Calculated properties

Q: What does r2SCAN+rVV10 give for cubic MgAg(100) deposited on cubic TaN(100)?
A: The interface separation energy is 1.47 J m⁻², the shortest interatomic distance across the interface is 2.36 Å and the work function difference (MgAg minus TaN) is 1.14 eV.